Simulation summary

r2SCAN+rVV10 predicts that TlPdBr3 [C2/c] has an electron mass 12° off the [101̄] direction of 0.36 m0, a m_e*[010] of 0.70 m0 and an electron mass 12° off the [101] direction of 1.6 m0.
r2SCAN+rVV10 predicts that C₄H₅N₃O₅ [P1̄] has an electron mass 12° off the [11̄0] direction of 3.1 m0, an electron mass 7° off the [110] direction of 7.0 m0 and an electron effective mass at 4° from c* of 34 m0.